Simulation summary

| compound | space group | case | theory | In-site substitutional solution enthalpy of Hf [eV] | In-site substitutional solution enthalpy of Hf at solute saturation [eV] | misfit volume of substitutional hafnium on the indium sublattice [Å3] |
|---|---|---|---|---|---|---|
| In3Zr7N2 | #65 | isolated Hf solute atom | DFT-r2SCAN | 0.12 | 0.18 | 4.1 |